Formula; Space group; System; Method; Remark; Result
Ti4NbNi3Ge4; Pm, #6; substitutional Cu impurity at the Ni site (CuNi) (3-fold site), 1 out of 6; MS0; doubtful: it includes the strain energy of another functional's geometry; substitution energy 0.47 eV
RhCu3Al6; P3m1, #156; (11-20) surface plane, 8.3 Å thick film; HSE; -; theoretical band gap 0.00 eV
LiTl2GaF6; P-3m1, #164; neutral vacancy on the Tl sublattice (VTl), 30-atom supercell, referenced to the pure elements; r²SCAN; -; defect formation energy 3.70 eV
wurtz-kesterite Li2ZnSnS4; -; substitutional Cd impurity at the Li site (CdLi) (site 1 of 2), 1 out of 8; r²SCAN; -; "lattice constant a 6.435 Å; lattice constant b 6.795 Å; lattice constant c 10.28 Å; mean distance from the doped site to its 4 nearest neighbours 2.543 Å; change in volume per atom 2.107 %"